Simulation summary

compound & symmetry & system & method & result \\
\hline
Zn4SnO5 & Pca21 & - & r2SCAN+rVV10 & formation energy -1.6 eV atom⁻¹ \\
rhombohedral YCuAlP & R3m & - & r2SCAN+rVV10 & formation energy -0.8 eV atom⁻¹ \\
orthorhombic Mg$_2$NbN$_3$ & Cmc2$_1$ & - & DD-r2SCANH with spin-orbit coupling & calculated electronic band gap 4.4 eV \\
Fe3Ir4Ga & P4/mmm & - & DFT-r2SCAN & incompressibility 254 GPa \\
trigonal Fe$_5$AlH$_4$ & P-3m1 & double counting: fixed, bands: r2scan, kelvin: 600 & r2SCAN+DMFT at 600 K with a fixed double counting & minimum of the magnetic-ion character at the VBM and at the CBM (DMFT, 0 if gapless or if the gap is set by a wide band) 0.00 %; DMFT lasting moment m averaged over the Fe sites 1.14 μB \\
cubic Ti$_5$Cu$_8$Zn$_3$ & Pm-3m & - & DFT-r2SCAN & density 7.27 g cm⁻³; energy relative to the most stable decomposition products 54 meV atom⁻¹; cohesive energy (E$_{coh}$) 3.81 eV atom⁻¹; density of states at the Fermi level 0.62 per eV per atom \\
monoclinic Cu$_8$Cr$_4$Ge$_7$O$_{24}$ & P2/m & - & r2SCAN+U & density 5.32 g cm⁻³; energy relative to the most stable decomposition products 79 meV atom⁻¹ \\
orthorhombic Ta$_5$Si$_4$ & Pnma & - & DFT-r2SCAN & formation energy -0.5 eV atom⁻¹ \\
orthorhombic NiPd$_5$In$_2$ & Cmmm & - & DFT-r2SCAN & density 10.98 g cm⁻³; cohesive energy (E$_{coh}$) 4.16 eV atom⁻¹; density of states at the Fermi level 0.465 per eV per atom \\
tetragonal Sc$_2$VNiOs$_4$B$_2$ & P4/mbm & plane: (0 0 1), along: 1 0 0 & DFT-PBEsol & ideal shear strength 28.2 GPa; shear strain at peak stress 26 % \\
tetragonal Co$_2$Be(105) slab & I4/mmm & - & DFT-r2SCAN & vacuum work function 4.6 eV \\
VWSiO5 & C2/c & - & DFT-HSE06 & magnetization M 0.1 μB/atom \\
triclinic PbAu$_2$O$_5$ & P1 & - & r2SCAN+rVV10 & density 9.73 g cm⁻³; energy relative to the most stable decomposition products 63 meV atom⁻¹; cohesive energy (E$_{coh}$) 3.62 eV atom⁻¹ \\
triclinic Li$_2$C$_2$O$_4$·6H$_2$O & P-1 & - & r2SCAN+rVV10 & shear modulus of elasticity 11 GPa; Young's modulus 28.7 GPa \\
triclinic ZnSnSiO$_5$ & P1 & - & r2SCAN+rVV10 & cell volume per atom 11 A^3/atom \\
orthorhombic La$_6$NbNi & Pmmn & - & PET-OMat, harmonic, on a structure that the potential relaxed and DFT didn't & minimum optical mode frequency at Γ from a machine-learning force field (MLFF, imaginary modes negative) 3 1/cm; MLIP highest zone-center phonon frequency without the non-analytical correction 258 1/cm; phonon ω$_{min}$ over cell-doubling q (ML potential, < 0 if imaginary) -74 1/cm; largest imaginary phonon frequency from a machine-learning potential (given as negative, 0 if none) -74 1/cm; maximum phonon frequency (machine-learning potential) 258 1/cm \\